DFT results

ordered Ga0.875Al0.125As [F-43m], molybdenum incorporated on the aluminum sublattice (MoAl), alloy with an ordered atomic arrangement by DD-RSH-CAM (remark: spin-orbit coupling matters here, and is left out; less sure for a partly filled d or f shell) => E(+/0) - E_VBM 0.95 eV, donor ionization energy (+/0) 0.76 eV, acceptor ionization energy (0/-) 1.33 eV, E_CBM - E(0/-) 0.38 eV
amorphous indium gallium zinc oxide with an atomic ratio of In:Ga:Zn = 1:4:1, Ga atom (bonded to 4 O; 2.76 Å from the defect) at interstitial H (charge -1; as H on metal; nearest metals Ga at 1.8 Å, In at 1.9 Å, Ga at 2.8 Å, Ga at 3.0 Å and Zn at 3.2 Å) by r²SCAN (remark: such values missed their lab check; a learned potential made the glass; usually not the lowest form at this charge) => ⁷¹Ga quadrupole coupling constant (C_Q) 13.3 MHz, η (EFG) 0.82
amorphous indium gallium zinc oxide with an atomic ratio of In:Ga:Zn = 1:3:6, Zn atom (bonded to 4 O; to 5 O without the defect; 3.52 Å from the defect) at an O vacancy holding one H (charge +1; as H on metal; the missing O was bonded to 1 Ga and 3 Zn; nearest metals Zn at 1.6 Å, Ga at 2.3 Å, Zn at 2.5 Å, Ga at 3.0 Å and Zn at 3.2 Å) by r²SCAN (remark: such values missed their lab check; a learned potential made the glass) => ⁶⁷Zn quadrupole coupling C_Q (eQV_zz/h) 15.4 MHz, η (EFG) 0.86
*SiHI → *SiH + *I on the Si/Ti-terminated Ti5Si3(0001) facet by optB88-vdW//rev-vdW-DF2 (remark: the same calculation in rev-vdW-DF2 missed its lab check; the program warned about an electronic state; the barrier may be far too high, as the top wasn't joined to the reactant; no saddle, as the path falls straight to the products) => peak energy of the proposed reaction pathway with respect to the adsorbed reactant 0.87 eV
RhF6* on Al/Rh-terminated RhAl(110) with Rh* preadsorbed at 15.8 nm⁻², in-plane cell area 1.01 nm² by RPBE//rev-vdW-DF2 (remark: the same calculation in rev-vdW-DF2 missed its lab check on clean surfaces; the surface itself rearranges; the program warned about an electronic state) => energy of adsorption (negative = exothermic) -3.18 eV
α-quartz SiO2, interstitial potassium atom adjacent to aluminum incorporated on the silicon sublattice (K_i–Al_Si), ground-state structure at each charge state q by HSE06 (remark: not checked against measurements) => E(+/0) - E_VBM 0.55 eV
(0001) face of beta-Si3N4 carrying 6.0 NH2 sites and 6.0 NH sites per nm², band of the twist of NH2 bonded to two Si (mixed with the Mo-N stretch of N bonded to Mo and Si; Si-N stretch of N bonded to Mo and Si; one mode per cell) at the reacting site after the step N-MoF5* + N2H4 → N-MoF4(NHNH2)* + HF (earlier: MoF6 binds at N-H and loses F as HF; one surface proton had also moved), in-plane cell area of 1.5 nm² by r²SCAN+rVV10 (remark: such values missed their lab check in r2SCAN+rVV10; the product may have lower forms) => harmonic vibrational frequency 1131 cm-1
Ru [P6_3/mmc], randomly distributed substitutional Zr on Ru sites, 3.1 defects per 100 lattice sites, static lattice, directionally averaged by r²SCAN + Kubo-Greenwood on PBEsol geometries => electrical resistivity in the T → 0 limit 13.1 uOhm cm, specific residual resistivity of the defects ρ_0/c 4.2 μΩ cm per % of sites
elementary step SiHCl3* → SiHCl2* + Cl* over Co/Si-terminated CoSi(100) with 20.5 Co adatoms per nm², in-plane cell area 1.17 nm² by RPBE//rev-vdW-DF2 (remark: it binds differently on the clean surface; further bonds break past the saddle) => transition-state destabilisation relative to the clean surface, both energies referenced to the gas (positive = less stable) 0.77 eV
atomic Ir adsorbed on Al/Ir-terminated IrAl(110) precovered with 4.9 AlCl per nm², in-plane cell area 1.02 nm² by rev-vdW-DF2 (remark: this method missed its lab check on clean surfaces; the layer rearranges into a higher form than its reference, and a lower one may exist) => formation energy relative to the Ir bulk phase -0.19 eV, change in adsorbate binding energy from the clean surface (positive = weakened, negative = strengthened) -1.90 eV
amorphous gallium zinc oxide with an atomic Ga:Zn ratio of 2:1, O atom (bonded to 2 Ga and 1 Zn; 2.79 Å from the defect) at an O vacancy holding two H (charge 0; as two H on metals; the missing O was bonded to 3 Ga; nearest metals Ga at 1.8 Å, Ga at 2.1 Å, Ga at 2.2 Å, Zn at 3.4 Å and Ga at 3.5 Å) by HSE06 on r²SCAN geometries (remark: such values missed their lab check; a learned potential made the glass) => C_Q (e²qQ/h) of ¹⁷O 4.37 MHz
amorphous In-Ga-Zn oxide (In:Ga:Zn = 3:2:1), Ga atom (bonded to 5 O; 3.98 Å from the defect) at interstitial H (charge -1; as H on metal; nearest metals In at 1.8 Å, In at 1.9 Å, Ga at 2.9 Å, Ga at 3.0 Å and Ga at 3.1 Å) by LAK on r²SCAN geometries (remark: such values missed their lab check; a learned potential made the glass; usually not the lowest form at this charge; includes a lasting rearrangement of the glass) => ⁷¹Ga quadrupole coupling constant (C_Q) -16.6 MHz
MoC [P-6m2], vacancy-mediated migration of rhodium, on the C sublattice, in a pair with one C vacancy by RPBE on r²SCAN geometries (remark: not checked against measurements; an upper bound; activation energies built on it missed their lab check) => migration energy in the (001) plane 2.69 eV, upper limit on the migration energy for diffusion in all three dimensions 4.18 eV, E_saddle,max (solute hops) − E_min (solute–vacancy pair) 1.10 eV
beta-Ga2O3 [C2/m], indium incorporated on the gallium sublattice adjacent to beryllium incorporated on the gallium sublattice (InGa–BeGa), net charge 0, electron spin 1/2, host Ga sites with 4 bonds to O averaging 1.84 Å and 6 averaging 2.00 Å, symmetry close to C1 by r²SCAN on HSE06 geometries => net spin magnetization summed over all Be sites -0.01 electrons, net spin magnetization summed over all Ga sites -0.01 electrons, net spin magnetization summed over all In sites -0.01 electrons, net spin magnetization summed over all O sites 1.03 electrons
LaSi2 [I41/amd], randomly placed La atoms on Si sites, 6.2 per 100 lattice sites, or 9% of the Si sites by GGA-PBEsol (remark: from only two cells; the lattice partly rebuilt itself on relaxing; a cell changed shape, which a film might not allow) => closest La···La contact 2.85 angstrom, shortest La–Si distance 2.75 angstrom, closest Si···Si contact 2.28 angstrom
V_Si near the SiO2/4H-SiC(1-100) interface, interface 1, 1.9 Å deep in SiC (4H polytype), site with C coordination number 4 by TASK (remark: one site in one model; a metastable level in HSE06; the defect moves or rebonds away from this site; a broken-symmetry spin state; the same calculation in HSE06 missed its lab check) => 0/-1 trap level above the valence band edge of 4H-SiC 1.53 eV
*CH3CH2I → *CH2CH2I + *H on CH2CHCH2*-precovered Rh(111), 3.0 CH2CHCH2* nm⁻², in-plane cell area 1.01 nm² by rev-vdW-DF2 (remark: this method missed its lab check on clean surfaces' barriers; any barrier to entering the layer is left out) => apparent activation barrier, referenced to the gas-phase reactant 0.04 eV
4H-SiC(0001) with one OH on every top-layer Si atom, ordered monolayer of the aminosilane C10H16F9NSi (O-H* + R-SiMe2(NMe2) → O-SiMe2R* + HNMe2, R = 1H,1H,2H,2H-perfluorohexyl), molecules packed at 2.44 per nm², 1 to a cell by rev-vdW-DF2 (remark: this kind of calculation missed its lab check; on the hexagonally stacked one of this polytype's two terraces) => molecular layer thickness, taken as the vertical distance from the uncoated surface's top atom to the layer's top atom, H not counted 8.7 angstrom
GaN [P6_3mc], B_Ga at an a-type edge threading dislocation, Burgers vector 1/3⟨11-20⟩, line along [0001], glide plane (1-100), core structure: 5/7 ring, one defect per 10.4 Å of line by HSE06 on r²SCAN geometries (remark: not checked against measurements) => most stable charge state at the dislocation core with the Fermi level 51% of the way up the gap 0.00 e, most stable charge state in the bulk with the Fermi level 51% of the way up the gap 0.00 e
CH3F/HfSi(210) (Si termination, lattice parameters b < c < a) by rev-vdW-DF2 (remark: this method missed its lab check on binding energies) => Gibbs free energy change on adsorption (harmonic) at 200 °C and 10 Pa 0.47 eV, Gibbs free energy change on adsorption (harmonic) at 300 °C and 10 Pa 0.69 eV, Gibbs free energy change on adsorption (harmonic) at 400 °C and 10 Pa 0.89 eV
substrate-free Hf0.5Zr0.5O2 film 8 cation layers thick, cut parallel to the (011) plane of the monoclinic P21/c crystal, Hf planes alternating with Zr planes, HCl coverage: 1 per 38 Å² cell on each face by LDA on r²SCAN+rVV10 geometries (remark: not checked against measurements; sensitive to the arrangement of H) => unsigned vacuum potential jump ΔV_vac between opposite faces 0.09 eV
h-BN, silicon incorporated on the boron sublattice adjacent to oxygen incorporated on the nitrogen sublattice (SiB–ON), at the measured lattice, charge -2, atom: Si with 2 N at 1.79 to 1.86 Å and 2 B at 2.09 to 2.12 Å, part of the defect by r²SCAN ΔSCF (remark: such values missed their lab check; the frozen core may make Si's shifts 10 to 20% too large) => Si 2p BE shift referenced to the silicon-on-boron defect with charge +1 -4.59 eV, initial-state contribution to the Si 2p core-level shift relative to substitutional Si on the B site in charge state +1 -4.13 eV, final-state contribution to the Si 2p core-level shift relative to Si on the B site in charge state +1 -0.46 eV
bare cubic TaN(100), distorted, C atom (bonded to 2 H and C, and to Ta of the surface; one of 2 alike) of intact adsorbed C2H4, coverage 0.65 per nm² by r²SCAN on r²SCAN+rVV10 geometries (remark: the thin slab distorts; the surface is metastable, as it has a lower form) => Bader charge on C in the ground state -0.33 e, Bader charge of C with the core hole (hole charge included) -1.14 e, Bader electrons gained by the adsorbate upon core-hole creation (overestimates the charge transfer) 0.59
Al diffusion along the Ir(111)/Ti-terminated TiN(111) coincidence interface, 16:13 supercell match, relative rotation 13.9°, with the strain (0.8% and 0.8%) applied to TiN by r²SCAN (remark: this method missed its lab check; an idealized interface; metastable, as the host can rebuild around the defect) => Al–V pair migration energy along [-101] (Ir sites) 2.64 eV, Al–V pair migration energy along [1-21] (Ir sites) 2.64 eV